Computed values

Formula	Space group	Functional	Hole mass (harmonic mean over directions) [m_e]	observed
Cu2O	Pn-3m	DFT (PBEsol)	0.325	hole mass = 0.56 m_e